Computed values

r²SCAN run on BiInO6Te [No. 163] finished: ω_max = 689 1/cm, average phonon frequency = 342 1/cm, Debye temperature θ_D from the average phonon frequency = 657 K, maximum phonon gap = 14 1/cm, ZPE = 63.7 meV/atom, c_v at 298 K = 0.317 kJ/(kg K)
r²SCAN run on gamma-orthorhombic B finished: ω_max = 1186 1/cm, average phonon frequency = 695 1/cm, Debye temperature θ_D from the average phonon frequency = 1334 K, maximum phonon gap = 139 1/cm, ZPE = 129.3 meV/atom, c_v at 298 K = 1.03 kJ/(kg K); vs measured: B (β-rhombohedral, R-3m): Debye temperature = 1220 K (100 K)
r²SCAN run on O3-NaS2V (remark: may be too low, without LO-TO splitting) finished: ω_max = 368 1/cm
r²SCAN run on BiDyNi [No. 216] finished: ω_max = 179 1/cm, highest LO phonon frequency at Γ = 177 1/cm, average phonon frequency = 122 1/cm, Debye temperature θ_D from the average phonon frequency = 234 K, maximum phonon gap = 0 1/cm, ZPE = 22.7 meV/atom
r²SCAN run on Cr4GaNiS8 [No. 216] finished: ω_max = 407 1/cm, highest LO phonon frequency at Γ = 403 1/cm, average phonon frequency = 253 1/cm, Debye temperature θ_D from the average phonon frequency = 486 K, maximum phonon gap = 9 1/cm, ZPE = 47.1 meV/atom
r²SCAN run on Hf2N2S [No. 71] finished: ω_max = 793 1/cm, highest LO phonon frequency at Γ = 725 1/cm, average phonon frequency = 329 1/cm, Debye temperature θ_D from the average phonon frequency = 631 K, maximum phonon gap = 10 1/cm, ZPE = 61.2 meV/atom
r²SCAN run on CdMg2O3 [No. 164] finished: ω_max = 647 1/cm, highest LO phonon frequency at Γ = 647 1/cm, average phonon frequency = 331 1/cm, Debye temperature θ_D from the average phonon frequency = 635 K, maximum phonon gap = 0 1/cm, ZPE = 61.6 meV/atom
r²SCAN+rVV10 run on SnCl2·2H2O [No. 14] finished: ω_max = 3643 1/cm, highest LO phonon frequency at Γ = 3643 1/cm, average phonon frequency = 877 1/cm, Debye temperature θ_D from the average phonon frequency = 1682 K, maximum phonon gap = 1323 1/cm, ZPE = 163.0 meV/atom
r²SCAN+rVV10 run on AgPSe3 [No. 12] finished: ω_max = 474 1/cm, average phonon frequency = 163 1/cm, Debye temperature θ_D from the average phonon frequency = 313 K, maximum phonon gap = 70 1/cm, ZPE = 30.3 meV/atom, c_v at 298 K = 0.307 kJ/(kg K)
r²SCAN+U run on CaTi2O4-type Cr2MgO4 finished: ω_max = 720 1/cm, highest LO phonon frequency at Γ = 720 1/cm, average phonon frequency = 405 1/cm, Debye temperature θ_D from the average phonon frequency = 778 K, maximum phonon gap = 0 1/cm, ZPE = 75.4 meV/atom
r²SCAN+rVV10 run on S3SeW2 [No. 6] finished: ω_max = 430 1/cm, average phonon frequency = 260 1/cm, Debye temperature θ_D from the average phonon frequency = 500 K, maximum phonon gap = 39 1/cm, ZPE = 48.4 meV/atom, c_v at 298 K = 0.238 kJ/(kg K)
r²SCAN+U run on Fe8MnO16Zn3 [No. 115] finished: ω_max = 657 1/cm, average phonon frequency = 349 1/cm, Debye temperature θ_D from the average phonon frequency = 670 K, maximum phonon gap = 0 1/cm, ZPE = 65.0 meV/atom, c_v at 298 K = 0.569 kJ/(kg K)